Simulation summary

formula & space group & case & method & volume [A^3/atom] \\
\hline
Cs$_3$BrI$_2$ & P4/mmm & - & MACE-MPA-0 (machine-learned potential) & 48 \\
lead zirconium hafnium oxide Pb$_2$ZrHfO$_6$ & Pmm2 & - & PBEsol & 14 \\
InScNP & P3m1 & +1.5% (0001) biaxial strain & PBE & 20 \\
TiGeO$_4$ & Cmmm & under 7.5 GPa & PBEsol & 10 \\
intermetallic Ga$_{12}$PbSn & P4/mmm & under 6 GPa & MACE-MPA-0 (machine-learned potential) & 28 \\
Zn$_2$SnGeO$_6$ & R3 & -2% (0001) biaxial strain & PET-OMAD-S (machine-learned potential) & 10 \\
hafnium zirconium tin selenide HfZrSnSe$_6$ & P3m1 & -1% (0001) biaxial strain & PET-OMat-S+D3(BJ) (machine-learned potential) & 24 \\
magnesium germanium nitride & R3m & -2% (0001) biaxial strain & LDA & 11 \\